diamond cubic silicon, defect pair of Te at a substitutional site and Cl at an interstitial site, ground-state structure at each charge state q by hybrid DFT (HSE06) (remark: it may have changed its form) => formation energy relative to the unstrained crystal at -2% biaxial strain in the (001) plane, most stable orientation, defect charge +1, Fermi energy at the valence band edge 512 meV
zincblende gallium phosphide (F-43m, no. 216), defect pair of a N substitutional on P and a Ga-site vacancy, ground-state structure at each charge state q by hybrid DFT (HSE06) (remark: it may have changed its form; not checked against measurements) => formation energy relative to the unstrained crystal at -2% biaxial strain in the (001) plane, most stable orientation, defect charge -2, Fermi energy at the valence band edge -598 meV